Calculated properties

amorphous In-Ga-Zn oxide (In:Ga:Zn = 1:3:6), O atom (neighbours Zn at 1.85 Å (which has 3 O), Zn at 1.90 Å (4 O), Zn at 1.94 Å (4 O); 2.64 Å from the defect) at an O vacancy holding one H (charge +1; as H on metal; the missing O was bonded to 1 In, 1 Ga and 1 Zn; nearest metals Ga at 2.0 Å, Zn at 2.3 Å, In at 2.7 Å, Zn at 3.3 Å and Zn at 3.5 Å) by r2SCAN (remark: not checked against measurements; a learned potential made the glass; includes a lasting rearrangement of the glass; without the cell's charged background, about 0.2 eV higher per unit of positive charge; with the core hole its sign may differ) => initial-state O 1s binding energy relative to the average for oxygen in the defect-free film -0.02 eV, initial-state oxygen 1s core-electron binding energy minus that of the same atom without the defect 0.66 eV
substitutional In at the Co site 3.8 Å below the Si-terminated CoSi₂(111) surface by BEEF-vdW on rescaled rev-vdW-DF2 geometries (remark: the same calculation in rev-vdW-DF2 missed its lab check on pure metals; the thin clean slab is slightly more stable with its upper planes slid; metastable, as a structure with a displaced host atom lies lower) => substitutional formation energy E_f (μ_In from gaseous InH₃ minus 3/2 H₂, μ_Co from ferromagnetic solid Co) 2.14 eV
a-InGaZnO₄, In atom (bonded to 5 O; to 6 O without the defect; 1.96 Å from the defect) at an O vacancy (charge 0; the missing O was bonded to 3 In and 1 Ga; nearest metals Ga at 1.8 Å, In at 2.0 Å, In at 2.3 Å, In at 2.6 Å and Ga at 3.6 Å) by HSE06 on r2SCAN geometries (remark: such values missed their lab check, which had only other elements; a learned potential made the glass; it may ionize in a larger cell) => ¹¹⁵In NMR quadrupolar coupling parameter C_Q 94 MHz
bare Cu(111) slab, reaction [C5H7O2]* + HfI4 → I* + [C5H7O2]HfI3* at a full inhibitor layer of acetylacetone (enol) (bound by Hacac → C5H7O2* + ½ H2; 2.7 per nm²), 1.48 nm² cell, gas at 10 Pa by transition-state theory on optB88-vdW//r2SCAN+rVV10 (remark: not checked against measurements; a product has no bond to the surface, and might desorb; from a constrained structure, not a true saddle; the top may be a constrained point on the way into the layer; with estimated vibrations) => log10 of the net rate per site in s⁻¹ at 150 °C, ignoring competing reactions 0.6, log10 of the net rate per site in s⁻¹ at 250 °C, ignoring competing reactions 0.1, log10 of the net rate per site in s⁻¹ at 350 °C, ignoring competing reactions -0.2
initially bare GaN(10-10), after adsorbing 3.0 HCl per nm², removal of one surface atom as GaCl3(g), 0.99 nm² cell by r2SCAN+rVV10 (remark: not checked against measurements; an upper bound) => removal energy at the easiest site found, with any ligands taken from the surface 6.86 eV
SiSiSi* → Si₂* + Si* on Rh(211) by rev-vdW-DF2 (remark: this method missed its lab check; an adsorbate's atoms are at most weakly bonded to each other; the barrier may be too low, as DFT didn't follow the whole path) => reaction barrier measured from the adsorbed reactant 0.50 eV
gaseous NH2OH, name: hydroxylamine by ωB97M-V//ωB97X-D3(BJ) => vertical ionization potential 10.62 eV, IE_ad 9.06 eV
(2×1)-reconstructed Si(100) surface with each dimer atom capped by one F, C atom (in CH3; bonded to 3 H, and to Si of the surface) of reacted InMe3 (split into C2H6FIn (with F from the slab, with no bond to the surface) and CH3 (on Si)), coverage 0.85 per nm² by PBEsol ΔSCF on r2SCAN+rVV10 geometries (remark: not checked against measurements; other products may be lower) => C 1s BE shift relative to C coordinated to 3 H and one In in trimethylindium (TMI) vapor 0.61 eV